Computed values

At the HISS level, the W_Hf–H_i pair in monoclinic hafnium oxide (M_tot = 2 μ_B at q = -1, M_tot = 1 μ_B at q = -2, metastable state at q = -2) shows a mass-weighted displacement ΔQ between the charge states (-1/-2) of 3.73 amu^½ Å and a largest displacement of an atom between the charge states (-1/-2) of 0.32 Å.
At the HSE06 level, interstitial H near the interface of Si3N4 on GaN(1-100) (5.8 Å into the GaN from interface 2, bonded to 1 Ga + 1 N at charge +1, bonded to 3 Ga at charge -1) (remark: one site in one model; this method missed its lab check; includes rebonding) shows a mass-weighted displacement ΔQ between the charge states (+1/-1) of 7.4 amu^½ Å.
At the r2SCAN level, the point defect P_N in wurtzite aluminum nitride (M_tot = 0 μ_B at q = +2, M_tot = 1 μ_B at q = +1, metastable state at q = +2) (remark: one charge would lose its carrier to a band) shows a mass-weighted displacement ΔQ between the charge states (+2/+1) of 5.97 amu^½ Å and a largest displacement of an atom between the charge states (+2/+1) of 0.75 Å.
At the HSE06 level, interstitial H near the a-La2O3/a-SiO2 interface (4.2 Å from interface 1 in a-SiO2, bonded to 1 O for q = +1 and to 1 Si for q = -1) (remark: one site in one model; a metastable level; not converged with the cell's size; its depth differs with its charge; this method missed its lab check; includes rebonding) shows a mass-weighted displacement ΔQ between the charge states (+1/0) of 13.8 amu^½ Å.
At the HISS level, the point defect Co_Ti in anatase (titanium dioxide) (M_tot = 3 μ_B at q = +2, M_tot = 2 μ_B at q = +1, metastable state at q = +2) (remark: the same atoms are lower as another defect) shows a mass-weighted displacement ΔQ between the charge states (+2/+1) of 2.41 amu^½ Å and a largest displacement of an atom between the charge states (+2/+1) of 0.20 Å.
According to DD-r2SCAN, the point defect Cd_Si in c-silicon (μ_tot(q = 0) = 2 μB, μ_tot(q = -1) = 1 μB) (remark: the spin is unsure) has a mass-weighted displacement ΔQ between the charge states (0/-1) of 1.57 amu^½ Å and a largest displacement of an atom between the charge states (0/-1) of 0.08 Å.
At the HSE06 level, the In_Zn–H_i pair in wurtzite zinc oxide in #186 (M_tot = 1 μ_B at q = +1, M_tot = 0 μ_B at q = 0, metastable state at q = +1) (remark: one charge is never the lowest (negative U); the pair isn't bound at some charges) shows a mass-weighted displacement ΔQ between the charge states (+1/0) of 2.59 amu^½ Å and a largest displacement of an atom between the charge states (+1/0) of 0.27 Å.
At the HSE06 level, interstitial Al in α-Al2O3 in R-3c (net spin 1 μB at charge 0 and 0 μB at charge -1, in a metastable form at charge -1) shows a mass-weighted displacement ΔQ between the charge states (0/-1) of 2.33 amu^½ Å and a largest displacement of an atom between the charge states (0/-1) of 0.27 Å.
According to HISS, the Al_Si–Vac_O pair in quartz (silica) in #154 (M_tot = 0 μ_B at q = +1, M_tot = 1 μ_B at q = 0, metastable state at q = 0) (remark: one charge is never the lowest (negative U)) has a mass-weighted displacement ΔQ between the charge states (+1/0) of 4.09 amu^½ Å and a largest displacement of an atom between the charge states (+1/0) of 0.64 Å.
According to HSE06, the Vac_Si–H_i pair in β-silicon nitride (μ_tot(q = 0) = 1 μB, μ_tot(q = -1) = 0 μB) has a mass-weighted displacement ΔQ between the charge states (0/-1) of 1.03 amu^½ Å and a largest displacement of an atom between the charge states (0/-1) of 0.11 Å.
At the HSE06 level, Zr on Sc's site in cubic Sc2O3 in Ia-3 (on the Sc site with 6 O neighbours at a mean 2.12 Å, net spin 0 μB at charge +1 and 1 μB at charge 0) (remark: one charge is never the lowest (negative U)) shows a mass-weighted displacement ΔQ between the charge states (+1/0) of 2.35 amu^½ Å and a largest displacement of an atom between the charge states (+1/0) of 0.16 Å.
According to HISS, Bi on Sn's site in rutile SnO2 in P42/mnm (net spin 0 μB at charge +1 and 1 μB at charge 0) has a mass-weighted displacement ΔQ between the charge states (+1/0) of 1.46 amu^½ Å and a largest displacement of an atom between the charge states (+1/0) of 0.11 Å.
At the HISS level, the point defect Br_O in β-gallium oxide in #12 (O sublattice position coordinated by 3 Ga atoms, mean separation 1.91 Å, total spin magnetization 0 μB (charge state +3), 1 μB (charge state +2)) (remark: one charge is never the lowest (negative U)) shows a mass-weighted displacement ΔQ between the charge states (+3/+2) of 6.08 amu^½ Å and a largest displacement of an atom between the charge states (+3/+2) of 0.70 Å.
According to HSE06, Fe on Hf's site in HfZrO4 in Pc (net spin 5 μB at charge +1 and 6 μB at charge 0) (remark: the same atoms are lower as another defect; the spin is unsure) has a mass-weighted displacement ΔQ between the charge states (+1/0) of 2.84 amu^½ Å and a largest displacement of an atom between the charge states (+1/0) of 0.23 Å.
According to HSE06, Si on As's site next to a vacancy of As in zinc-blende GaAs in F-43m (net spin 0 μB at charge +2 and 1 μB at charge +1) (remark: one charge is never the lowest (negative U)) has a mass-weighted displacement ΔQ between the charge states (+2/+1) of 5.59 amu^½ Å and a largest displacement of an atom between the charge states (+2/+1) of 0.57 Å.
According to HSE06, the P_C–H_i pair in 4H-silicon carbide in #186 (hexagonal C site, spin moment 0 μB in charge state +2 and 1 μB in charge state +1, metastable in charge state +2) (remark: one charge is never the lowest (negative U); the pair isn't bound at some charges) has a mass-weighted displacement ΔQ between the charge states (+2/+1) of 2.06 amu^½ Å and a largest displacement of an atom between the charge states (+2/+1) of 1.35 Å.
At the HISS level, the point defect Sb_Zn in zinc-blende ZnTe (μ_tot(q = +1) = 0 μB, μ_tot(q = 0) = 1 μB) shows a mass-weighted displacement ΔQ between the charge states (+1/0) of 10.29 amu^½ Å and a largest displacement of an atom between the charge states (+1/0) of 0.78 Å.
At the DD-r2SCAN level, the point defect Fe_Si in sinoite (disilicon dinitride oxide) (μ_tot(q = -1) = 5 μB, μ_tot(q = -2) = 4 μB) shows a mass-weighted displacement ΔQ between the charge states (-1/-2) of 1.48 amu^½ Å and a largest displacement of an atom between the charge states (-1/-2) of 0.19 Å.
According to DD-r2SCAN, the point defect La_Zr in zirconium silicate (ZrSiO4) in #141 (μ_tot(q = 0) = 1 μB, μ_tot(q = -1) = 0 μB) has a mass-weighted displacement ΔQ between the charge states (0/-1) of 3.16 amu^½ Å and a largest displacement of an atom between the charge states (0/-1) of 0.40 Å.
According to r2SCAN, the point defect Pd_Ga in cubic gallium phosphide (μ_tot(q = 0) = 3 μB, μ_tot(q = -1) = 2 μB) (remark: the spin is unsure) has a mass-weighted displacement ΔQ between the charge states (0/-1) of 2.34 amu^½ Å and a largest displacement of an atom between the charge states (0/-1) of 0.11 Å.
At the DD-r2SCAN level, a Zn-for-B substitution in cubic boron nitride (overall spin moment 1 μB when the defect charge is 0, 0 μB when it is -1) shows a mass-weighted displacement ΔQ between the charge states (0/-1) of 0.52 amu^½ Å and a largest displacement of an atom between the charge states (0/-1) of 0.05 Å.
According to HSE06, the point defect N_O in zircon-type hafnium silicate (μ_tot(q = 0) = 1 μB, μ_tot(q = -1) = 0 μB) has a mass-weighted displacement ΔQ between the charge states (0/-1) of 2.64 amu^½ Å and a largest displacement of an atom between the charge states (0/-1) of 0.13 Å.
According to DD-r2SCAN, the Sn_Ga–Vac_In pair in IGZO (InGaZnO4) in #10 (with an ordered cation distribution, In sublattice site surrounded by 6 O at 2.19 Å on average, net spin moment 1 μB when the charge is -1 and 0 μB when it is -2) (remark: the same atoms are lower as another defect) has a mass-weighted displacement ΔQ between the charge states (-1/-2) of 3.03 amu^½ Å and a largest displacement of an atom between the charge states (-1/-2) of 0.19 Å.
According to DD-r2SCAN, a vacancy of Y in cubic Y2O3 in Ia-3 (on the Y site with 6 O neighbours at a mean 2.28 Å, net spin 2 μB at charge +1 and 1 μB at charge 0) has a mass-weighted displacement ΔQ between the charge states (+1/0) of 2.75 amu^½ Å and a largest displacement of an atom between the charge states (+1/0) of 0.18 Å.
According to r2SCAN, the point defect Ir_Ti in tetragonal strontium titanate (μ_tot(q = 0) = 1 μB, μ_tot(q = -1) = 0 μB) (remark: depends on the cell's size; may include a distortion of the host itself) has a mass-weighted displacement ΔQ between the charge states (0/-1) of 1.47 amu^½ Å and a largest displacement of an atom between the charge states (0/-1) of 0.06 Å.
At the DD-r2SCAN level, the point defect Ge_Zn in zinc-blende ZnSe in #216 (μ_tot(q = +2) = 0 μB, μ_tot(q = +1) = 1 μB) shows a mass-weighted displacement ΔQ between the charge states (+2/+1) of 3.24 amu^½ Å and a largest displacement of an atom between the charge states (+2/+1) of 0.15 Å.
At the HSE06 level, interstitial C near the interface of SiO2 on the polar faces of 4H-SiC (amorphous SiO2 on 4H-SiC(000-1) (C face), interface no. 2, 4.5 Å from the interface into the SiO2, coordinated by 1 O + 1 Si at q = +2 and by 1 O + 2 Si at q = -2) (remark: one site in one model; includes a wider rearrangement of the stack; its rebonding leaves an atom further out short of a bond; involves a charge that breaks a bond of the interface's own; not converged with the cell's size; this method missed its lab check; includes rebonding) shows a mass-weighted displacement ΔQ between the charge states (0/-1) of 17.7 amu^½ Å.
At the HISS level, Ba on Zr's site in monoclinic ZrO2 in P21/c (net spin 1 μB at charge +1 and 0 μB at charge 0) (remark: the same atoms are lower as another defect) shows a mass-weighted displacement ΔQ between the charge states (+1/0) of 2.53 amu^½ Å and a largest displacement of an atom between the charge states (+1/0) of 0.32 Å.
At the HSE06 level, interstitial O near the a-Al2O3/a-SiO2 interface (5.5 Å inside a-SiO2 from interface 1, Si coordination number 2 (q = +1) and 2 (q = -2)) (remark: one site in one model; a metastable level; includes a wider rearrangement of the stack; the defect moves or rebonds away from this site; not converged with the cell's size; its depth differs with its charge; this method missed its lab check; includes rebonding) shows a mass-weighted displacement ΔQ between the charge states (0/-1) of 30.4 amu^½ Å.
At the HISS level, the point defect Vac_Zn in zinc-blende ZnS (μ_tot(q = -1) = 1 μB, μ_tot(q = -2) = 0 μB) (remark: one charge is never the lowest (negative U)) shows a mass-weighted displacement ΔQ between the charge states (-1/-2) of 3.47 amu^½ Å and a largest displacement of an atom between the charge states (-1/-2) of 0.26 Å.
At the HSE06 level, an O vacancy near the interface of HfO2 on Ge(001) (0.2 Å into the amorphous HfO2 from interface 2, the lower (001) face of Ge against HfO2, at a site bonded to 2 Ge + 1 Hf) (remark: one site in one model; one charge is only metastable; includes a wider rearrangement of the stack; this method missed its lab check; includes rebonding) shows a mass-weighted displacement ΔQ between the charge states (0/-2) of 31.2 amu^½ Å.
According to HISS, the Sn_C–H_i pair in diamond (carbon) (μ_tot(q = +1) = 0 μB, μ_tot(q = 0) = 1 μB) (remark: the pair isn't bound at some charges) has a mass-weighted displacement ΔQ between the charge states (+1/0) of 2.17 amu^½ Å and a largest displacement of an atom between the charge states (+1/0) of 0.76 Å.